Pt5Te4 in P21/c, monoclinic / AM05 / DOS within ~0.4 eV of E_F: 0.377 states/eV per atom
W2Ni3Si in P63/mmc, -1% uniaxial strain along [0001] / PBEsol / DOS within ~0.4 eV of E_F: 0.950 states/eV per atom
FeNiB2 in Pmn21, orthorhombic / PBE / DOS within ~0.4 eV of E_F: 0.416 states/eV per atom
ordered Ta0.25Nb0.75S2 in C2/m, monoclinic, at p = 5 GPa / BLYP / DOS within ~0.4 eV of E_F: 0.621 states/eV per atom
Co3NiSi8 in C2/m, monoclinic, -1.5% biaxial strain parallel to (100) / RPBE / DOS within ~0.4 eV of E_F: 0.258 states/eV per atom
Si6C5Ge in Cm, monoclinic / PBE / DOS within ~0.4 eV of E_F: 0.081 states/eV per atom
ordered W0.5Mo0.5Te2 in P21/m, monoclinic, +0.75% shear, axes [100] and [010] / optB88-vdW / DOS within ~0.4 eV of E_F: 0.328 states/eV per atom
HfTaSi2 in Pmm2, orthorhombic, at p = 2.5 GPa / r2SCAN+SOC / DOS within ~0.4 eV of E_F: 0.423 states/eV per atom
RuCo2NiSi8 in C2/m, monoclinic / TPSS (remark: doubtful: the average over energy may be far from the value at the Fermi level itself, and can even change the other way) / DOS within ~0.4 eV of E_F: 0.365 states/eV per atom
W3MoS4Te4 in Pm, monoclinic, +3% axial strain along [010] at fixed cross-section / r2SCAN+D3(BJ) / DOS within ~0.4 eV of E_F: 0.267 states/eV per atom / ΔE vs. the undeformed cell: 8.908 meV/atom / uniaxial stress (tension positive): 4.162 GPa
hollandite KIr4O8 in I4/m, tetragonal, under uniaxial strain of +1% in the [001] direction / PBE (remark: doubtful: the average over energy may be far from the value at the Fermi level itself, and can even change the other way) / DOS within ~0.4 eV of E_F: 0.541 states/eV per atom
Ta2NbV3N6 in P-6, hexagonal / PBE (remark: doubtful: the average over energy may be far from the value at the Fermi level itself, and can even change the other way) / DOS within ~0.4 eV of E_F: 0.243 states/eV per atom
Li9Ge4 in P63/mmc, hexagonal, under uniaxial strain of +2.4% in the [0001] direction / PBE / DOS within ~0.4 eV of E_F: 0.214 states/eV per atom / ΔE vs. the undeformed cell: 3.048 meV/atom / uniaxial stress (tension positive): 2.312 GPa
TiZrTaNbS8 in P2/m / PBE+D3(BJ) / DOS within ~0.4 eV of E_F: 0.395 states/eV per atom
Hf2ZrNbO8 in P-4m2 / PBEsol (remark: doubtful) / DOS within ~0.4 eV of E_F: 0.259 states/eV per atom
HfZr2NbO8 in Amm2, orthorhombic / r2SCAN (remark: doubtful: a missing or small moment may come from starting with too little spin, or none) / DOS within ~0.4 eV of E_F: 0.297 states/eV per atom
WNbSe2Te2 in P3m1, trigonal / PBEsol (remark: doubtful) / DOS within ~0.4 eV of E_F: 0.455 states/eV per atom
NbW4MoC6 in P-6m2, hexagonal / r2SCAN / DOS within ~0.4 eV of E_F: 0.256 states/eV per atom
ordered NiGe0.125Si0.875 in Pm, monoclinic / PBEsol / DOS within ~0.4 eV of E_F: 0.272 states/eV per atom
HfZr5N6 in P-6m2, hexagonal / PW91 / DOS within ~0.4 eV of E_F: 0.271 states/eV per atom
InHg3O2 in Pmma, orthorhombic / PBE / DOS within ~0.4 eV of E_F: 0.272 states/eV per atom
Hf3CN2 in P21/m, monoclinic, +2% biaxial strain parallel to (001) / PBEsol / DOS within ~0.4 eV of E_F: 0.256 states/eV per atom / ΔE vs. the undeformed cell: 15.28 meV/atom / mean in-plane normal stress in the tension-positive convention: 10.47 GPa
Ta3Mo2CrN6 in C2/m, monoclinic, -1.5% biaxial strain parallel to (001) / r2SCAN / DOS within ~0.4 eV of E_F: 0.342 states/eV per atom
Co2Ni3Si10 in I4/mmm, tetragonal, -3% biaxial strain parallel to (001) / optB88-vdW / DOS within ~0.4 eV of E_F: 0.216 states/eV per atom